Calculations on the aqueous conversion of [Fe(C2H8N2)2(H2O)2]³⁺ (octahedral, doublet, ligand bound by 4 amine N) to [Fe(C2H9N2)2(OH)2(H2O)2]³⁺ (octahedral, sextet, ligand bound by 2 amine N, protonated at amine N ×2) (balanced by liquid water; ligand, in any protonation state: ethylenediamine) with ωB97M-V/SMD//B3LYP-D4 with 12 explicit outer waters and a learned potential's vibrations (remark: not checked against measurements; unsure by about 10 kJ/mol) yield a standard Gibbs free energy change at 25 °C of 26.0 kJ mol⁻¹. With PBE0-D3(BJ) on r2SCAN+rVV10 geometries, we obtain for one H2 molecule in amorphous Al2O3 network (site of lowest insertion energy in one supercell, nearest atom of the unperturbed glass 2.46 Å from its center, tightest contact H–O 2.15 Å) (remark: not checked against measurements; a learned potential made the glass) an incorporation energy E_inc (free-gas reference, negative means bound) of -0.12 eV. With optB88-vdW//rev-vdW-DF2, we obtain for the elementary step IrI* → Ir* + I* on the Si-terminated (011) facet of IrSi (indexed in the cell with b < a < c) (remark: this method puts whole depositions too far uphill) a ΔE_rxn (species adsorbed separately) of 0.51 eV. With r2SCAN+rVV10//rev-vdW-DF2, we obtain for SiH3SiH2 on Br/Mo(110) at an Br precoverage of 6.2 atoms/nm² (cell cross-section 1.12 nm^2) (remark: the same calculation in rev-vdW-DF2 missed its lab check on clean surfaces; an adsorbed state may be short-lived) a formation energy ΔE_f with respect to gaseous SiH4 and H2 of -1.50 eV and a weakening of adsorption relative to the clean surface (positive if weaker) of 0.97 eV. With PBE0-D3(BJ)//ωB97X-D3(BJ), we obtain for gaseous SiEtCl2 (name: dichloro(ethyl)silicon) (remark: this method's mean absolute error is over its lab check's limit) an adiabatic electron affinity of 2.05 eV. Calculations on the V_C–V_C center in C (carbon) (Fd-3m) (charge 0, spin 1, about C2 symmetry, nucleus: C with 4 C at 1.54 to 1.56 Å, 4.4 Å from the atom with the most spin, mean of 2 alike) with DD-PBE0 on HSE06 geometries (remark: the ground state is unsure; may be spin-contaminated) yield an isotropic ¹³C hyperfine coupling constant of -5.99 MHz, a ¹³C anisotropic hyperfine parameter b (A∥ = a + 2b) of -1.10 MHz and a spin-up minus spin-down electron count in the atom's Voronoi cell of -0.018 electrons. With a collision-limit estimate on ωB97M(2)//PBE0-D3(BJ), we obtain for the gas-phase reaction MgCp2(NH2Me) → MgCp2 + MeNH2 (remark: not checked against measurements) a maximum possible log10 k∞ at 200 °C, k∞ in s⁻¹ of 12.2 and a maximum possible log10 k∞ at 300 °C, k∞ in s⁻¹ of 13.1. With rev-vdW-DF2//r2SCAN+rVV10, we obtain for the reaction Ga(OCH3)2* + F* + Si(CH3)3(OCH3)(g) → Ga(OCH3)3* + SiF(CH3)3(g) at a top Ga atom (originally bonded to 3 F and 2 O) on fluorinated β-Ga2O3(010), with 11.6 F per nm² (1.37 nm² cell) (remark: not checked against measurements; a state may be metastable; the surface is metastable, as it has a lower form) a reaction energy of the ligand's uptake of -0.40 eV.